Simulation summary

| crystal | case | method | remark | log10 of the rate constant of the reaction from the adsorbed state in s⁻¹ (250 °C) |
|---|---|---|---|---|
| amorphous SiO2 with 4.1 OH/nm² | reaction [C4H7O2]* + Ru(tmm)(CO)3 → [C4H7O2]Ru(tmm)(CO)2* + CO (Ru(tmm)(CO)3 = tricarbonyl(trimethylenemethane)ruthenium) at a full inhibitor layer of butanoic acid (bound by nPrCOOH + OH* → C4H7O2* + H2O; 3.4 per nm²), less one molecule per cell,, supercell area 1.45 nm², p_gas = 10 Pa | transition-state theory on HSE06-D3(BJ)//r2SCAN+rVV10 | not checked against measurements; an unconfirmed saddle; one patch of a glass that a learned potential made; the slab has a lower form; with estimated vibrations | -4.2 |
| amorphous Si3N4 with 4.3×10¹⁴ cm⁻² NH2 and 4.3×10¹⁴ cm⁻² NH | reaction [C5HF6O2]* + Ru(tmm)(CO)3 → [C5HF6O2]Ru(tmm)(CO)2* + CO (Ru(tmm)(CO)3 = tricarbonyl(trimethylenemethane)ruthenium) at a full inhibitor layer of hexafluoroacetylacetone (enol) (bound by Hhfac + NH2* → C5HO2F6* + NH3; 1.7 per nm²), less one molecule per cell,, supercell area 1.16 nm², p_gas = 10 Pa | transition-state theory on HSE06-D3(BJ)//r2SCAN+rVV10 | not checked against measurements; its edge-sharing tetrahedra may be unusually reactive; one patch of a glass that a learned potential made; the slab has a lower form; with estimated vibrations | -6.4 |
| amorphous Al2O3 with 7.2 OH per nm² | reaction [C4H12NSi]* + Mo(MeCp)(CO)2(NO) → [C4H12NSi]Mo(MeCp)(CO)(NO)* + CO (Mo(MeCp)(CO)2(NO) = dicarbonyl(methylcyclopentadienyl)(nitrosyl)molybdenum) at a full inhibitor layer of bis(dimethylamino)dimethylsilane (bound by SiMe2(NMe2)2 + H* → SiC4H12N* + C2H7N; 1.8 per nm²), less one molecule per cell,, 1.11 nm² cell, gas at 10 Pa | transition-state theory on ωB97M-V//r2SCAN+rVV10 | not checked against measurements; an unconfirmed saddle; one patch of a glass that a learned potential made; the slab has a lower form; with estimated vibrations | -8.2 |
| bare Ru(0001) surface | reaction HfCl4 → HfCl3* + Cl* at a full inhibitor layer of acetic acid (bound by AcOH → C2H3O2* + ½ H2; 7.6 per nm²), less one molecule per cell,, supercell area 1.57 nm², p_gas = 10 Pa | transition-state theory on rev-vdW-DF2//r2SCAN+rVV10 | not checked against measurements; the inhibitors move aside, over an unknown barrier; with estimated vibrations | 4.9 |